Calculated properties

amorphous Ga-Zn-O with Ga:Zn = 1:5, H atom (neighbours Zn at 1.68 Å (which has 3 O), Zn at 1.74 Å (3 O); nearest O at 2.58 and 2.63 Å) at an O vacancy with one H 2.1 Å away (charge -1; as H on metal; the missing O was bonded to 1 Ga and 2 Zn; the metals nearest to the vacant site are Ga at 1.4 Å, Zn at 1.7 Å, Zn at 1.7 Å, Zn at 2.9 Å and Ga at 3.2 Å)
functional: DFT (r2SCAN)
remark: such values missed their lab check, which had only other elements; a learned potential made the glass; metals trap two of the electrons, and in HSE06 such forms are almost never as stable as charge +1
²H C_Q: 0.053 MHz
quadrupolar asymmetry parameter η_Q: 0.46

Ti(NH2)Cp2 adsorbed on N/Ti-terminated TiN(100)
functional: RPBE//rev-vdW-DF2
remark: the same calculation in rev-vdW-DF2 missed its lab check
ΔE_f [Ti(s), CH4(g), NH3(g), H2(g) reference]: 11.78 eV